parallel bilayer of CdI2-type ZnCl2 on GaS in AbbA CaB stacking, atomic planes listed from the bottom, A/B/C for anions, layers strained to share one in-plane unit cell by r²SCAN+rVV10 (remark: not checked against measurements) → interlayer sliding energy relative to the AbbA BcA registry 0.79 meV per unit cell, vertical separation between the closest atomic planes of neighboring layers 3.164 angstrom, potential step ΔV (upper minus lower vacuum) 79.6 mV, wavenumber of the rigid-layer breathing mode 32.4 cm^-1, bottom-to-top interlayer electron transfer Δn -2.14 ×10¹² cm⁻²